{"formula": "Ba₃MgGe₂", "sg": "No. 72", "xc": "r²SCAN", "unit-cell parameter a [Å]": 7.838, "unit-cell parameter b [Å]": 15.39, "lattice parameter c [Å]": 7.003, "density ρ [g/cm³]": 4.572, "average nearest-neighbor distance [Å]": 3.107, "shortest interatomic distance [Å]": 2.910}
{"formula": "TaZn2Al5", "sg": "C2/m", "case": "V substituting for Ta, 1 in 4", "xc": "r²SCAN", "unit-cell parameter a [Å]": 5.539, "unit-cell parameter b [Å]": 5.410, "lattice parameter c [Å]": 8.557, "mean distance between the dopant and its 12 nearest neighbours [Å]": 2.771, "volumetric strain based on volume per atom [%]": -1.024}
{"formula": "Sc₂In₃", "sg": "No. 83", "xc": "r²SCAN", "unit-cell parameter a [Å]": 7.160, "lattice parameter c [Å]": 4.406}
{"formula": "TiV₂", "sg": "No. 227", "case": "W_{Ti} center, 1 of 8 replaced", "xc": "r²SCAN", "unit-cell parameter a [Å]": 7.070, "mean distance between the dopant and its 16 nearest neighbours [Å]": 2.937, "volumetric strain based on volume per atom [%]": -0.925}
{"formula": "InAl₅P₆", "sg": "No. 21", "case": "Ge_{P} center (next to 3 Al and 1 In), 1 of 12 replaced", "xc": "r²SCAN", "unit-cell parameter a [Å]": 5.523, "unit-cell parameter b [Å]": 16.91, "lattice parameter c [Å]": 5.526, "mean distance between the dopant and its 4 nearest neighbours [Å]": 2.492, "volumetric strain based on volume per atom [%]": 1.204}
{"formula": "La₂MnAuN", "sg": "No. 123", "xc": "r²SCAN", "unit-cell parameter a [Å]": 5.263, "lattice parameter c [Å]": 3.913}
{"formula": "La2Cu9Mn3As7", "sg": "P-6", "case": "Ba substituting for La (18-fold site), 1 in 4", "xc": "GGA-PBEsol", "remark": "not the ground state", "unit-cell parameter a [Å]": 9.739, "lattice parameter c [Å]": 4.018, "mean distance between the dopant and its 18 nearest neighbours [Å]": 3.286, "volumetric strain based on volume per atom [%]": 1.199}
{"formula": "Ru₂CuZn₉", "sg": "No. 123", "xc": "r²SCAN", "unit-cell parameter a [Å]": 3.737, "lattice parameter c [Å]": 11.46}
{"formula": "ZrNi₂Si₂", "sg": "No. 139", "case": "Cd_{Zr} center, 1 of 5 replaced", "xc": "r²SCAN", "unit-cell parameter a [Å]": 3.791, "lattice parameter c [Å]": 9.540, "mean distance between the dopant and its 16 nearest neighbours [Å]": 2.988, "volumetric strain based on volume per atom [%]": 1.100}
{"formula": "V12NiSi3", "sg": "Pmmm", "xc": "r²SCAN", "unit-cell parameter a [Å]": 4.643, "unit-cell parameter b [Å]": 4.676, "lattice parameter c [Å]": 9.351}
{"formula": "RbLiZnO₂", "sg": "No. 12", "case": "S_{O} center (3-fold site), doped with 4.17% sulfur", "xc": "HSE", "unit-cell parameter a [Å]": 10.89, "unit-cell parameter b [Å]": 3.425, "lattice parameter c [Å]": 8.581, "mean distance between the dopant and its 3 nearest neighbours [Å]": 2.372, "volumetric strain based on volume per atom [%]": 3.064}
{"formula": "Cs₂ZrO₃", "sg": "No. 63", "case": "Ta_{Zr} center, 1 of 6 replaced", "xc": "r²SCAN", "unit-cell parameter a [Å]": 11.34, "unit-cell parameter b [Å]": 7.779, "lattice parameter c [Å]": 5.893, "mean distance between the dopant and its 5 nearest neighbours [Å]": 1.959, "volumetric strain based on volume per atom [%]": -0.473}
{"formula": "TlSn₂Br₅", "sg": "No. 69", "case": "Cd_{Tl} center, 1 of 4 replaced", "xc": "GGA-PBEsol", "unit-cell parameter a [Å]": 11.54, "unit-cell parameter b [Å]": 11.54, "lattice parameter c [Å]": 14.20, "mean distance between the dopant and its 10 nearest neighbours [Å]": 3.515, "volumetric strain based on volume per atom [%]": -0.252}
{"formula": "TaNbNi", "sg": "No. 69", "case": "Pd_{Ni} center, 1 of 12 replaced", "xc": "r²SCAN", "unit-cell parameter a [Å]": 4.870, "unit-cell parameter b [Å]": 8.705, "lattice parameter c [Å]": 8.874, "mean distance between the dopant and its 10 nearest neighbours [Å]": 2.657, "volumetric strain based on volume per atom [%]": 1.000}
{"formula": "ordered Si₁.₅Ge₀.₅C", "sg": "No. 8", "xc": "r²SCAN", "unit-cell parameter a [Å]": 11.31, "unit-cell parameter b [Å]": 3.270, "lattice parameter c [Å]": 4.903, "density ρ [g/cm³]": 3.665, "average nearest-neighbor distance [Å]": 1.839, "β angle of the conventional unit cell [deg]": 115.3}
{"formula": "enargite-type Cu₃PSe₄", "case": "Ni_{P} center, 1 of 4 replaced", "xc": "r²SCAN", "unit-cell parameter a [Å]": 7.672, "unit-cell parameter b [Å]": 6.637, "lattice parameter c [Å]": 6.373, "mean distance between the dopant and its 4 nearest neighbours [Å]": 2.277, "volumetric strain based on volume per atom [%]": -0.561}
{"formula": "InAl2P2As", "sg": "Cm", "xc": "HSE", "unit-cell parameter a [Å]": 13.28, "unit-cell parameter b [Å]": 4.017, "lattice parameter c [Å]": 5.683, "density ρ [g/cm³]": 3.698, "average nearest-neighbor distance [Å]": 2.410, "β angle of the conventional unit cell [deg]": 115.1}
{"formula": "ReCr5", "sg": "P-1", "xc": "r²SCAN", "unit-cell parameter a [Å]": 2.884, "unit-cell parameter b [Å]": 4.778, "lattice parameter c [Å]": 5.764, "density ρ [g/cm³]": 10.31, "average nearest-neighbor distance [Å]": 2.465, "mean Re–neighbor distance (14 nearest neighbors) [Å]": 2.679}
{"formula": "Cd₂Zn₂S₃Se", "sg": "No. 160", "xc": "r²SCAN", "unit-cell parameter a [Å]": 4.022, "lattice parameter c [Å]": 39.77}
{"formula": "ScZrS", "sg": "P4/nmm", "case": "In substituting for Sc, 1 in 8", "xc": "r²SCAN", "unit-cell parameter a [Å]": 3.654, "mean distance between the dopant and its 5 nearest neighbours [Å]": 2.925, "volumetric strain based on volume per atom [%]": 1.621}
{"formula": "CuMoO4-III", "sg": "P-1", "case": "H substituting for O (next to 1 Mo), 1 in 16", "xc": "r²SCAN", "remark": "not the ground state", "unit-cell parameter a [Å]": 4.713, "unit-cell parameter b [Å]": 4.825, "lattice parameter c [Å]": 5.905, "avg. dopant–NN distance [Å]": 1.807, "volumetric strain based on volume per atom [%]": -0.360}
{"formula": "GaS", "sg": "No. 166", "case": "Zr_{Ga} center, 1 of 14 replaced", "xc": "r2SCAN+D3(BJ)", "unit-cell parameter a [Å]": 3.637, "lattice parameter c [Å]": 22.57, "mean distance between the dopant and its 4 nearest neighbours [Å]": 2.565, "volumetric strain based on volume per atom [%]": -0.157}
{"formula": "Cd3HgTe4", "sg": "Amm2", "case": "S substituting for Te (next to 4 Cd), 1 in 16", "xc": "r²SCAN", "unit-cell parameter a [Å]": 4.629, "unit-cell parameter b [Å]": 9.224, "lattice parameter c [Å]": 12.97, "mean distance between the dopant and its 4 nearest neighbours [Å]": 2.595, "volumetric strain based on volume per atom [%]": -2.013}
{"formula": "VMo₇", "sg": "No. 123", "xc": "GGA-PBEsol", "unit-cell parameter a [Å]": 4.394, "lattice parameter c [Å]": 6.219}
{"formula": "In₂AlAs₃", "sg": "No. 186", "case": "Cd_{In} center (site 1 of 2), 1 of 16 replaced", "xc": "r²SCAN", "unit-cell parameter a [Å]": 4.193, "lattice parameter c [Å]": 20.86, "mean distance between the dopant and its 4 nearest neighbours [Å]": 2.618, "volumetric strain based on volume per atom [%]": -0.202}
{"formula": "SrSc2Te4", "sg": "P21/m", "case": "Cl substituting for Te (next to 3 Sc), 1 in 16", "xc": "r²SCAN", "unit-cell parameter a [Å]": 4.258, "unit-cell parameter b [Å]": 14.60, "lattice parameter c [Å]": 7.243, "mean distance between the dopant and its 3 nearest neighbours [Å]": 2.889, "volumetric strain based on volume per atom [%]": -1.577}
{"formula": "quartz-type GeO₂", "case": "Mo_{Ge} center, 1 of 9 replaced", "xc": "r²SCAN", "unit-cell parameter a [Å]": 4.966, "lattice parameter c [Å]": 5.743, "mean distance between the dopant and its 4 nearest neighbours [Å]": 1.903, "volumetric strain based on volume per atom [%]": 2.583}
{"formula": "L12 FePd₃", "sg": "No. 221", "case": "Ag_{Pd} center, 1 of 24 replaced", "xc": "GGA-PBEsol", "unit-cell parameter a [Å]": 3.832, "mean distance between the dopant and its 12 nearest neighbours [Å]": 2.730, "volumetric strain based on volume per atom [%]": 0.444}
{"formula": "Rh₅Sn₃", "sg": "No. 65", "xc": "r²SCAN", "unit-cell parameter a [Å]": 7.337, "unit-cell parameter b [Å]": 8.414, "lattice parameter c [Å]": 4.139}
{"formula": "Hg₂Zn₄STe₅", "sg": "No. 1", "xc": "r²SCAN", "unit-cell parameter a [Å]": 4.354, "unit-cell parameter b [Å]": 8.695, "lattice parameter c [Å]": 9.741}
{"formula": "TeSe₂", "sg": "No. 5", "xc": "r2SCAN+D3(BJ)", "unit-cell parameter a [Å]": 7.648, "unit-cell parameter b [Å]": 4.270, "lattice parameter c [Å]": 5.331}
{"formula": "Ba₉SrCa₂", "sg": "No. 123", "xc": "r²SCAN", "unit-cell parameter a [Å]": 6.931, "lattice parameter c [Å]": 15.00}